Calculated properties

With G0W0@ωB97X-D3(BJ)//ωB97X-D3(BJ), we obtain for gaseous C2HF3 (name: trifluoroethylene) an ionization energy of occupied level 7, counted from the highest, degenerate levels grouped of 18.8 eV and an ionization energy of occupied level 8, counted from the highest, degenerate levels grouped of 20.0 eV.